MACE-MPA-0 (machine-learned potential) gives CuI₂Rb₃ (Immm) (+0.5% biaxial strain in the (001) plane) a mean atomic volume of 49 Å^3/atom.

r2SCAN+D3(BJ) predicts that BiBr₂SbTe₂ (Pm) has an E_f of -0.6 eV per atom.

PBEsol predicts that MgNi₆W₂Zn₃ (I4mm) has a DOS near EF (about ±0.4 eV) of 0.527 states/eV per atom, a modulus of rigidity (Hill average) of 87.61 GPa, an aggregate Young's modulus Y (VRH) of 226.2 GPa, a maximum zone-centre phonon frequency ω_max of the modelled cell of 337.1 cm^-1, an excess enthalpy over a mechanical mixture of P4/mmm WNi₃Zn₂ and P4/mmm WNi₃Mg₂ of -9.166 meV atom⁻¹ and a Poisson's ratio νH in the Hill approximation of 0.291.

PBEsol+DMFT gives CaGeNi₄P₂ (P4/mmm) a highest long-lived on-site d-electron moment in the paramagnetic (PM) phase of 0.067 Bohr magnetons, a largest instantaneous d-shell magnetic moment of 0.977 Bohr magnetons and a mass enhancement factor of 1.281.